We ran rev-vdW-DF2//r2SCAN+rVV10 on the etch step (*Si)3Si• + CHF3(g) → (*Si)3SiF + CHF2(g) (the dangling bond taking F from CHF3) on Si(111), with one F on each top Si atom (1.15 nm² cell) (remark: not checked against measurements) and found that its adsorption energy before reaction (negative if bound) is -0.18 eV, its reaction energy (from the separated reactants to the separated products) is -0.21 eV, its reaction energy (from the separated reactants to the adsorbed products, before desorption) is -0.33 eV and its desorption energy of the gaseous product is 0.12 eV.
We ran ωB97M-V/SMD//B3LYP-D4 with 12 explicit outer waters plus a DLPNO-CCSD(T) correction found without them on [Ge(OH)5]⁻ + H2O2 = [Ge(HO2)(OH)4]⁻ + H2O (aqueous) (ligand, in any protonation state: peroxide) (remark: not checked against measurements, and ωB97M-V/SMD's mean absolute error on binding constants is 1.8 log units) and found that its log10 of the equilibrium constant at 25 °C is 2.1.
When the reaction Ru(PhEt)(chd)* → Ru(PhEt)* + chd* on Ru(0001) precovered with 5.0 O per nm² (1.59 nm² cell, PhEt: ethylbenzene, chd: 1,3-cyclohexadiene) is calculated with harmonic transition-state theory on rev-vdW-DF2 (remark: this method missed its lab check on clean surfaces' barriers; DFT didn't follow the whole path; may be too fast, as any rise to the separated fragments isn't counted), the log10 of the forward rate constant in s⁻¹ (200 °C) is -25.7, the log10 of the forward rate constant in s⁻¹ (300 °C) is -18.7, the log10 of the forward rate constant in s⁻¹ (400 °C) is -13.7 and the log10 of the reaction probability per collision from the gas (300 °C, if the layer doesn't block it) is -21.1.
We ran r2SCAN+rVV10 on one H2O molecule in amorphous HfO2 (at one cell's lowest site, centred 2.1 Å from the nearest atom of the undisturbed glass, closest contact H to O 1.33 Å, at rest) (remark: a learned potential made the glass; for the intact gas, which may also react with the glass) and found that its harmonic wavenumber of the guest with the glass held still (highest mode) is 3580 cm-1, its harmonic wavenumber of the guest with the glass held still (2nd highest mode) is 2050 cm-1, its harmonic wavenumber of the guest with the glass held still (3rd highest mode) is 1570 cm-1, its harmonic wavenumber of the guest with the glass held still (4th highest mode) is 1030 cm-1, its harmonic wavenumber of the guest with the glass held still (5th highest mode) is 940 cm-1 and its harmonic wavenumber of the guest with the glass held still (6th highest mode) is 650 cm-1.
When a free-standing wire, 0.73 nm across and running along [110], of cubic Au [No. 225] (7 atoms per repeat) is calculated with PBEsol on rescaled r2SCAN geometries (remark: not checked against measurements), the excess energy over the bulk crystal (0 K) is 0.767 eV/atom and the excess energy per nominal surface area (0 K) is 1.31 J/m².
When gaseous GeMe3(NEtMe)⁺ (doublet, cation of: (ethylmethylamino)trimethylgermane) is calculated with ωB97X-D3(BJ), the zero-point energy is 6.033 eV.
When an O atom (neighbours Zn at 1.98 Å (which has 4 O), Zn at 2.04 Å (4 O), In at 2.16 Å (4 O), In at 2.17 Å (5 O); 3.47 Å from the defect) at an O vacancy holding one H (charge -1; as H on metal; the missing O was bonded to 1 In, 1 Ga and 1 Zn; nearest metals Ga at 1.7 Å, Zn at 1.9 Å, Zn at 2.9 Å, In at 3.2 Å and In at 3.6 Å) in low-density a-InGaZnO4 model with ρ = 5.24 g·cm⁻³ is calculated with r²SCAN (remark: not checked against measurements; a learned potential made the glass; it may ionize in a larger cell; metals trap two of the electrons, and in HSE06 such forms are almost never as stable as charge +1; without the cell's charged background, about 0.2 eV higher per unit of positive charge; with the core hole its sign may differ), the initial-state O 1s binding-energy shift (relative to its element's mean in the defect-free film) is -0.64 eV and the initial-state O 1s binding-energy shift (relative to the same atom without the defect) is -0.51 eV.
We ran HSE on a carbon-for-oxygen substitution paired with a tin-for-silicon substitution (CO–SnSi) in alpha-quartz SiO2 (charge +1, spin 1/2, about C1 symmetry, nucleus: O with 1 C at 1.42 Å, 1 Si at 1.70 Å and 1 Sn at 2.30 Å, part of the defect, 1.42 Å from the atom with the most spin) (remark: this charge is never the stable one) and found that its isotropic ¹⁷O hyperfine coupling a is -1.07 MHz, its axial ¹⁷O hyperfine coupling b (A∥ = a + 2b) is -9.63 MHz, its quadrupole coupling eQVzz/h of ¹⁷O is -8.72 MHz, its field-gradient asymmetry η is 0.62, its net spin on the atom (in its Voronoi cell) is 0.056 electrons and its net p spin on the atom (in its PAW sphere) is 0.029 electrons.
We ran CCSD(T)//ωB97X-D3(BJ) on dissociative ionization of gas-phase SeF6 by electron impact to give SeF5⁺ + F + 2e⁻ (remark: not checked against measurements) and found that its thermochemical threshold energy at 0 K is 14.53 eV.
We ran GGA-PBEsol on P on Si sites at the (211) twin boundary in C11b WSi2 (one solute atom per 0.85 nm²) (remark: not checked against measurements) and found that its Rice-Wang change in the work of separation per solute atom (negative if embrittling) (solute at its most stable site on either fracture surface) is -0.68 eV.
We ran harmonic transition-state theory on RPBE//rev-vdW-DF2 on CH4(ads) → CH3(ads) + H(ads) on Mo(110) with a preadsorbed CH3 density of 7.1 nm⁻² (1.12 nm² cell) (remark: the layer rearranges into a higher form than its reference, and a lower one may exist) and found that its log10 of the backward rate constant in s⁻¹ (300 °C, per site at unit coverages) is 4.9 and its log10 of the reaction probability per collision from the gas (300 °C, if the layer doesn't block it) is -18.3.
We ran HSE06 on r2SCAN geometries on an O atom (bonded to 1 In and 2 Ga; to 2 In and 1 Ga without the defect; 2.46 Å from the defect) at an O vacancy holding one H (charge -1; as H on metal; the missing O was bonded to 2 In and 1 Ga; nearest metals In at 2.0 Å, In at 2.0 Å, In at 3.4 Å, In at 3.4 Å and In at 3.5 Å) in amorphous In-Ga oxide (In:Ga = 3:1) (remark: such values missed their lab check; a learned potential made the glass; metals trap two of the electrons, and in HSE06 such forms are almost never as stable as charge +1) and found that its quadrupole coupling C_Q of ¹⁷O is 5.81 MHz.